A random solid solution of Ni0.75Mg0.25MoO4 [P2/c, #13] was studied in r2SCAN+U, where its mixing enthalpy equals 0.7 meV per atom, its interaction parameter Ω equals 0.022 eV per shared site, its spin magnetisation per atom equals 0.00 μB per atom, its theoretical density equals 5.44 g/cm3 and its unit-cell volume increase over the Vegard value equals -0.1 %.
MgCu2SiTeSe3(110) [Cm, #8] (terminated by a half layer of Mg, with Te beneath, from the bulk band edges) was studied in DFT (r2SCAN), where its EA equals 4.0 eV.